Compound	Symmetry	Case	Functional	Remark	Result
CsIrF6	R-3m	+0.75% uniaxial strain along [0001]	PBEsol+SOC	-	net magnetization 0.14 μB per atom
AuZn5	Amm2	-	HSE06	doubtful: it includes the strain energy of another functional's geometry	ΔE relative to Cmmm -22.67 meV per atom
Ni2PdSn2	P3m1, No. 156	(0001) biaxial strain, ε = +0.5%	r²SCAN	-	DOS near E_F (about ±0.2 eV) 0.434 states/eV per atom; energy difference ΔE with respect to the unstrained lattice 0.688 meV per atom; mean in-plane stress (negative in compression) 1.531 GPa
Pd3InSn2	P-6m2, No. 187	under 2 GPa	SOGGA11	-	DOS near E_F (about ±0.2 eV) 0.472 states/eV per atom